Computed values

formula & system & theory & remark & result \\
\hline
pristine Ru(0001) & surface Ru atom (bonded to H and 9 Ru, and to C of the adsorbate; level with the adsorbate-free surface's top heavy atom) beside reacted tricarbonyl(2,3-dimethylbutadiene)ruthenium (split into C8H10O2Ru (on Ru) and CO (on Ru)), coverage = 0.99/nm2 & PBEsol ΔSCF on r2SCAN+rVV10 geometries & its lab check passed, but had no case like this; other products may be lower & Ru 3d5/2 binding energy (referenced to the Fermi level, calibrated to one measured line) 279.79 eV; XPS chemical shift of Ru 3d5/2 from the substrate component -0.20 eV \\
bare RuAl(110) & surface Ru atom (bonded to H, 6 Al and 4 Ru; 0.1 Å above the adsorbate-free surface's top heavy atom) beside reacted AlHMe2 (split into C2H6Al (on Ru) and H (on Ru)), coverage 1.00 per nm² & r2SCAN ΔSCF on r2SCAN+rVV10 geometries & its lab check passed, but had no case like this; its calibration, in a metal, may not carry over; other products may be lower & Ru 3d5/2 binding energy (referenced to the Fermi level, calibrated to one measured line) 278.60 eV \\
bare Mo(110) & Ru atom (in C5H5Ru; bonded to 5 C, and to 4 Mo of the surface) of the adsorbed product of the step RuCp2 → Ru(C5H5)* + C5H5*, coverage 0.89 per nm² & r2SCAN ΔSCF on r2SCAN+rVV10 geometries & its lab check passed, but had no case like this; its calibration, in a metal, may not carry over; the product may have lower forms; less sure for a transition metal in a compound & Ru 3d5/2 binding energy (referenced to the Fermi level, calibrated to one measured line) 279.58 eV \\
clean NiSi(010) surface (indexed in Pnma with b as the shortest axis) & Ru atom (in O3Ru; bonded to 3 O, and to 3 Si and 2 Ni of the surface) of reacted RuO4 (split into O3Ru (on Ni and Si) and O (on Si)), coverage = 0.89/nm2 & PBEsol ΔSCF on r2SCAN+rVV10 geometries & its lab check passed, but had no case like this; the thin slab distorts; the surface is metastable, as it has a lower form; its calibration, in a metal, may not carry over; other products may be lower; less sure for a transition metal in a compound & Ru 3d5/2 binding energy (referenced to the Fermi level, calibrated to one measured line) 280.10 eV \\
(0001)-oriented β-Si3N4 with surface concentrations of 6.0 × 10¹⁴ NH2/cm² and 6.0 × 10¹⁴ NH/cm² & Ru atom (in C8H10O2Ru; bonded to 6 C, and to N of the surface) of the adsorbed product of the step Ru(dmbd)(CO)3 → Ru(dmbd)(CO)2* + CO (dmbd = 2,3-dimethylbutadiene), coverage = 0.67/nm2 & HSE06 ΔSCF on r2SCAN+rVV10 geometries & its lab check passed, but had no case like this; its calibration, in a metal, may not carry over; the product may have lower forms; less sure for a transition metal in a compound & ruthenium 3d5/2 ionisation energy referred to the adsorbate-free surface's vacuum level after calibration against a single measured line 284.90 eV \\
hydroxylated α-cristobalite SiO2(101) (single silanols, 4.9 OH/nm²) & Ru atom (in a molecule with no bond to the surface; bonded to 10 C) of intact adsorbed (benzene)(1,3-cyclohexadiene)ruthenium, coverage = 0.61/nm2 & PBEsol ΔSCF on r2SCAN+rVV10 geometries & its lab check passed, but had no case like this; its calibration, in a metal, may not carry over; less sure for a transition metal in a compound & ruthenium 3d5/2 ionisation energy referred to the adsorbate-free surface's vacuum level after calibration against a single measured line 285.48 eV \\